compound, space group, system, theory, result
ZrSn3O8, P2/m, -, DFT-HSE06, computed band gap 3.39 eV
NaY11Zr3TcO24, P1, -, DFT-r2SCAN, theoretical density 5.08 g/cm^3; formation energy with respect to competing phases 96 meV per atom; cohesive energy 7.01 eV/atom
Cs2MgS2, Ibam, -, r2SCAN+rVV10, theoretical density 3.59 g/cm^3; formation energy with respect to competing phases -34 meV per atom; cohesive energy 3.45 eV/atom
Cu2AlBTe4, I-4, -, DD-RSH-CAM with spin-orbit coupling, computed band gap 1.85 eV
tetragonal BaO2, I4/mmm, Cs on Ba's site, "the study of a defect (r2SCAN, against HSE06's band edges, with one trapped carrier's self-interaction removed)", "formation energy of the defect with the Fermi level at mid-gap, under growth conditions that favour it -0.04 eV"
CsBiTe2, R-3m, -, HSE06 with spin-orbit coupling, "Eg,dir − Eg (HSE06+SOC) 0.14 eV; spin–orbit lowering of the HSE06 gap Eg 0.81 eV"
B4AsP3, P63mc, -, r2SCAN+rVV10, theoretical density 3.62 g/cm^3; formation energy with respect to competing phases 22 meV per atom; cohesive energy 5.24 eV/atom
NaCa11Mg32Rh16, P4mm, (101) face, DFT-r2SCAN, γ_surf 0.88 J/m^2